Computed values

Ag$_3$SbSe$_4$ in #121, n-type conduction | HSE06 + SOC | maximum S²σ/τ at 300 K for abs(S) ≥ 100 μV/K: 1.0 ×10¹⁰ W/(m K² s) | maximum S²σ/τ at 600 K for abs(S) ≥ 100 μV/K: 2.9 ×10¹⁰ W/(m K² s)
In$_3$SiF$_7$ in #8, n-type conduction | HSE06 + SOC | maximum power factor per unit relaxation time (PF/τ) at 300 K: 6.5 ×10¹⁰ W/(m K² s) | maximum power factor per unit relaxation time (PF/τ) at 600 K: 16 ×10¹⁰ W/(m K² s) | maximum power factor per unit relaxation time (PF/τ) at 900 K: 27 ×10¹⁰ W/(m K² s)
La$_3$YSc$_4$O$_{12}$ in #6, n-type conduction | r2SCAN + SOC | maximum power factor per unit relaxation time (PF/τ) at 300 K: 6.3 ×10¹⁰ W/(m K² s) | maximum power factor per unit relaxation time (PF/τ) at 600 K: 16 ×10¹⁰ W/(m K² s) | maximum power factor per unit relaxation time (PF/τ) at 900 K: 22 ×10¹⁰ W/(m K² s)
ScInSe2 in R-3m, holes | HSE06 + SOC | maximum power factor per unit relaxation time (PF/τ) at 300 K: 2.5 ×10¹⁰ W/(m K² s) | maximum power factor per unit relaxation time (PF/τ) at 600 K: 6.6 ×10¹⁰ W/(m K² s) | maximum power factor per unit relaxation time (PF/τ) at 900 K: 12 ×10¹⁰ W/(m K² s)
ordered Ba$_{1.5}$Sr$_{0.5}$Ge in #72, p-type conduction | HSE06 + SOC | maximum power factor per unit relaxation time (PF/τ) at 300 K: 6.3 ×10¹⁰ W/(m K² s) | maximum power factor per unit relaxation time (PF/τ) at 600 K: 17 ×10¹⁰ W/(m K² s) | maximum power factor per unit relaxation time (PF/τ) at 900 K: 26 ×10¹⁰ W/(m K² s)
CdBeSe$_2$ in #33, p-type conduction | HSE06 + SOC | maximum power factor per unit relaxation time (PF/τ) at 300 K: 5.5 ×10¹⁰ W/(m K² s) | maximum power factor per unit relaxation time (PF/τ) at 600 K: 16 ×10¹⁰ W/(m K² s) | maximum power factor per unit relaxation time (PF/τ) at 900 K: 26 ×10¹⁰ W/(m K² s)
PbFCl-type lanthanum sulfofluoride, p-type conduction | HSE06 + SOC | maximum power factor per unit relaxation time (PF/τ) at 300 K: 11 ×10¹⁰ W/(m K² s) | maximum power factor per unit relaxation time (PF/τ) at 600 K: 35 ×10¹⁰ W/(m K² s) | maximum power factor per unit relaxation time (PF/τ) at 900 K: 62 ×10¹⁰ W/(m K² s)
CaSc2Se4 in P2/m, electrons | HSE06 + SOC | maximum power factor per unit relaxation time (PF/τ) at 300 K: 7.2 ×10¹⁰ W/(m K² s) | maximum power factor per unit relaxation time (PF/τ) at 600 K: 24 ×10¹⁰ W/(m K² s) | maximum power factor per unit relaxation time (PF/τ) at 900 K: 46 ×10¹⁰ W/(m K² s)